Computed values

Task: estimate the rSCAN result for orthorhombic ordered Cs2AuAs0.5P0.5 (Amm2, no. 38) (remark: doubtful: it includes the strain energy of another functional's geometry).
Answer: formation enthalpy -0.6 eV per atom

Q: What does r2SCAN give for tetragonal Al2CaS2Se2 (P-4, no. 81)?
A: The calculated minimum vertical band gap is 4.202 eV.

Task: estimate the HSE06 result for monoclinic Al2Mg3O8Si (Cm, no. 8) (-0.5% biaxial strain in the (010) plane).
Answer: calculated VBM–CBM gap 5.4 eV

Q: What does r²SCAN+D3(BJ) give for tetragonal Ca3Pt4Y (I4/mmm, no. 139) (-0.75% uniaxial strain along [001])?
A: The cell volume per atom is 20 Å3/atom.

Task: estimate the LDA result for rhombohedral Mo2Ti2V (R-3m, no. 166) (at 2 GPa).
Answer: mean density of states in a window of roughly ±0.2 eV centred on E_F 1.280 states/eV per atom

Q: What does r2SCAN give for TaNb2Co2Al7 (Cm) (+1.5% uniaxial strain along [010])?
A: The mean density of states in a window of roughly ±0.4 eV centred on E_F is 0.615 states/eV per atom, the strain energy is 2.904 meV atom⁻¹ and the uniaxial stress (+ tensile, − compressive) is 4.210 GPa.

Q: What does MS1 give for triclinic C11H20As2O3 (P1, no. 1) (remark: doubtful: it includes the strain energy of another functional's geometry)?
A: The formation enthalpy is -0.3 eV per atom.

Q: What does r2SCAN give for monoclinic Mo2PtSi2 (C2/m, no. 12)?
A: The average distance from the Pt site to its 4 nearest neighbors is 2.387 Å.

Q: What does r²SCAN+D3(BJ) give for tetragonal carbon bisulfide (CS2) (P4_2/mnm, no. 136) (at 4 GPa)?
A: The conduction-band effective mass is 0.77 m_0.

Q: What does rVV10 give for monoclinic C6H12N2O4Sn (C2/c, no. 15)?
A: The formation enthalpy is -0.5 eV per atom.

Q: What does SevenNet-0 (machine-learned potential) give for rhombohedral Hf6NO (R-3, no. 148)?
A: The G_H is 37.13 GPa, the VRH Young's modulus is 101.4 GPa, the stiffness matrix element C11 is 174.4 GPa, the stiffness matrix element C12 is 98.42 GPa, the stiffness matrix element C13 is 102.9 GPa and the stiffness matrix element C33 is 173.6 GPa.

Q: What does vdW-DF-C09 give for LaZrSbO6 (P312)?
A: The cell volume per atom is 15 Å3/atom.

Q: What does rVV10 give for trigonal B4Ga2N5P (P3m1, no. 156)?
A: The formation enthalpy is 0.1 eV per atom.

Task: estimate the PBEsol result for trigonal O6Th2Zr (P-3m1, no. 164) (remark: doubtful).
Answer: hole conductivity effective mass (directional harmonic mean) 1.768 m_0

Task: estimate the PBEsol result for tetragonal CoFeNi4Pt4 (P4mm, no. 99).
Answer: cell volume per atom 13 Å3/atom

Task: estimate the PBEsol result for tetragonal Cd8RhU2 (P4/mmm, no. 123).
Answer: mean density of states in a window of roughly ±0.4 eV centred on E_F 1.114 states/eV per atom

Task: estimate the LDA result for tetragonal Ag2Cu2InMgSc2 (P-4m2, no. 115).
Answer: formation enthalpy -0.3 eV per atom

Task: estimate the PBEsol result for hexagonal GeNb5 (P-62m, no. 189).
Answer: calculated VBM–CBM gap 0.0 eV

Task: estimate the HSE06 result for Mg4MnSe4Te (I-4).
Answer: formation enthalpy -1.3 eV per atom

Task: estimate the N12 result for monoclinic Cu2HgSeTe3Ti (Cm, no. 8).
Answer: formation enthalpy -0.2 eV per atom

Q: What does PET-OMat-S (machine-learned potential) give for monoclinic Au2Ba2GaLuTe6 (C2/m, no. 12)?
A: The formation enthalpy is -0.9 eV per atom.

Task: estimate the r2SCAN result for tetragonal SnTa8 (I4/mmm, no. 139).
Answer: mean density of states in a window of roughly ±0.2 eV centred on E_F 0.958 states/eV per atom

Q: What does TASK give for CsHgSbCl6 (P312)?
A: The conduction-band effective mass is 2.55 m_0.

Q: What does PBEsol give for monoclinic CoCu4In (Pm, no. 6)?
A: The density is 9.307 g/cc, the mean nearest-neighbour (NN) spacing is 2.499 Å, the unit-cell edge length a is 4.391 Å, the b is 2.770 Å, the c-axis lattice parameter is 6.306 Å and the lattice angle β of the conventional cell is 95.48 degrees.